formula  space group  system  theory  result
monoclinic ZrO₂  P2₁/c  Re_Zr  DD-RSH-CAM  shortest Re–O separation, defect charge -3 2.04 Å; rhenium displacement from the lattice site in the -3 charge state 0.69 Å
MgZnO2  Pmc21  Re on Mg's site, an ordered alloy  DD-RSH-CAM  shortest Re–O separation, defect charge +1 1.91 Å; rhenium displacement from the lattice site in the +1 charge state 0.34 Å; shortest Re–O separation, defect charge 0 1.83 Å; rhenium displacement from the lattice site in the 0 charge state 0.44 Å; shortest Re–O separation, defect charge -1 1.82 Å; rhenium displacement from the lattice site in the -1 charge state 0.48 Å
tausonite (TiSrO₃)  -  Re_Sr  HSE  shortest Re–O separation, defect charge +1 1.95 Å; rhenium displacement from the lattice site in the +1 charge state 1.11 Å
wurtzite BeO  P6₃mc  Re_Be  r²SCAN  shortest Re–O separation, defect charge +4 1.74 Å; rhenium displacement from the lattice site in the +4 charge state 0.35 Å; shortest Re–O separation, defect charge +3 1.83 Å; rhenium displacement from the lattice site in the +3 charge state 0.27 Å; shortest Re–O separation, defect charge +2 1.84 Å; rhenium displacement from the lattice site in the +2 charge state 0.29 Å